[MACE-MPA-0 (machine-learned potential)] monoclinic Zr8N2O3 [No. 12]: VRH shear modulus G = 82.24 GPa, Hill Young's modulus EH = 214.1 GPa, isotropic Poisson ratio (VRH) = 0.302, longitudinal sound speed in the polycrystalline material = 6.505 km s⁻¹, polycrystalline transverse sound velocity = 3.467 km s⁻¹, Debye temperature (elastic) = 467.1 K
[HSE06] B1 indium(III) nitride: VRH shear modulus G = 112.3 GPa, Hill Young's modulus EH = 282.2 GPa, C11 = 302.7 GPa, C12 = 138.0 GPa, C44 = 138.3 GPa, isotropic Poisson ratio (VRH) = 0.256
[EAM (force field)] monoclinic Mo5TiTa3 [No. 8]: VRH shear modulus G = 91.21 GPa, Hill Young's modulus EH = 239.8 GPa, ω_max(Γ) of the simulation cell = 268.5 cm⁻¹, mixing enthalpy with respect to Fmmm Ti4Mo5 and Fmmm Ta4Mo5 = 20.83 meV per atom, isotropic Poisson ratio (VRH) = 0.315, longitudinal sound speed in the polycrystalline material = 5.307 km s⁻¹
[GGA-PBEsol] MgCdZn2Te4 [Pm]: VRH shear modulus G = 16.50 GPa, Hill Young's modulus EH = 43.88 GPa, isotropic Poisson ratio (VRH) = 0.330
[PET-OMat-S (machine-learned potential)] rhombohedral In2Ti3 [No. 166]: VRH shear modulus G = 34.61 GPa, Hill Young's modulus EH = 92.59 GPa, C11 = 168.9 GPa, C12 = 77.46 GPa, C13 = 53.56 GPa, C33 = 153.9 GPa
[MACE-MPA-0 (machine-learned potential)] trigonal SnSi3C2Ge2 [No. 156]: VRH shear modulus G = 39.83 GPa, Hill Young's modulus EH = 104.8 GPa, C11 = 135.1 GPa, C12 = 67.23 GPa, C13 = 65.08 GPa, C33 = 202.6 GPa
[PET-OMAD-S (machine-learned potential)] orthorhombic SnGaIrCa [No. 36]: VRH shear modulus G = 35.20 GPa, Hill Young's modulus EH = 91.30 GPa, isotropic Poisson ratio (VRH) = 0.297, longitudinal sound speed in the polycrystalline material = 3.744 km s⁻¹, polycrystalline transverse sound velocity = 2.013 km s⁻¹, Debye temperature (elastic) = 246.1 K
[GGA-PBEsol] trigonal OsFeSrO6 [No. 149] (remark: doubtful): VRH shear modulus G = 43.60 GPa, Hill Young's modulus EH = 115.2 GPa, maximum spin magnetic moment on a single atom = 1.359 μB, mixing enthalpy with respect to P-31m SrOs2O6 and P-31m SrFe2O6 = -73.88 meV per atom, isotropic Poisson ratio (VRH) = 0.321, longitudinal sound speed in the polycrystalline material = 5.212 km s⁻¹
[PET-OMat-S (machine-learned potential)] WFe5Al4 [P4/mmm]: VRH shear modulus G = 93.48 GPa, Hill Young's modulus EH = 239.1 GPa, C11 = 258.6 GPa, C12 = 136.3 GPa, C13 = 141.7 GPa, C33 = 265.7 GPa
[BEEF-vdW] chalcopyrite copper aluminum telluride: VRH shear modulus G = 23.04 GPa, Hill Young's modulus EH = 59.39 GPa, C11 = 66.66 GPa, C12 = 36.12 GPa, C13 = 37.38 GPa, C33 = 66.57 GPa
[MACE-MPA-0 (machine-learned potential)] monoclinic Pb4Au2Sr3 [No. 12]: VRH shear modulus G = 11.23 GPa, Hill Young's modulus EH = 30.08 GPa, ω_max(Γ) of the simulation cell = 108.7 cm⁻¹, isotropic Poisson ratio (VRH) = 0.339, longitudinal sound speed in the polycrystalline material = 2.295 km s⁻¹, polycrystalline transverse sound velocity = 1.132 km s⁻¹
[GGA-PBEsol] tetragonal KCsSe [No. 129]: VRH shear modulus G = 7.07 GPa, Hill Young's modulus EH = 18.51 GPa, C11 = 27.01 GPa, C12 = 6.28 GPa, C13 = 13.07 GPa, C33 = 28.21 GPa